MgPtSi (Pnma), (301) slab
functional: r2SCAN
surface energy: 1.23 J/m²